Calculated properties

- amorphous InGaZnO4 cooled from the melt at 3 K/ps, Ga atom (bonded to 4 O; 3.42 Å from the defect) at an O vacancy holding one H (charge +1; as H on metal; the missing O was bonded to 2 In, 1 Ga and 1 Zn; nearest metals In at 2.1 Å, Zn at 2.2 Å, Ga at 2.2 Å, In at 2.8 Å and Ga at 3.3 Å): r²SCAN (remark: such values missed their lab check; a learned potential made the glass; includes a lasting rearrangement of the glass) quadrupole coupling C_Q of ⁷¹Ga 11.8 MHz, field-gradient asymmetry η 0.83
- alpha-quartz SiO2 (P3221), P on O's site, net spin 1 μB at charge +4 and 0 μB at charge +3, in a metastable form at charge +3: DD-r²SCAN (remark: it has rearranged away from the named sites; one charge is never the lowest (negative U); a lower electronic state was found; an unsure charge correction) mass-weighted displacement ΔQ between the charge states (+4/+3) 2.77 amu^½ Å, largest displacement of an atom between the charge states (+4/+3) 0.29 Å
- hydroxylated monoclinic HfO2(-111), with 2.3 terminal OH and 2.3 bridging OH per nm², band of the torsion of OH bonded to Hf (the lower in wavenumber of 2 such; one mode per cell) at the reacting site after the step O-H* + HfI4 → O-HfI3* + HI, 1.3 nm² cell: PBEsol (remark: such values missed their lab check in r2SCAN+rVV10; the product may have lower forms; less sure, as it couples to atoms that were held) harmonic wavenumber 451 cm-1